Simulation summary

crystal & system & theory & remark & shortest bond length O-Al [Å] & longest bond length O-Al [Å] & bond length O-W (to the adsorbate) [Å] \\
\hline
bare α-Al2O3(0001) & surface O atom (bonded to 2 Al, and to W of the adsorbate; 0.6 Å above the adsorbate-free surface's top heavy atom) beside intact adsorbed WF6, coverage 0.73 per nm² & r2SCAN+rVV10 & partly dissociated, with a bond stretched by over 18%; at best metastable, as a reacted form is lower; a bond of the surface opens & 1.89 & 2.17 & 1.86 \\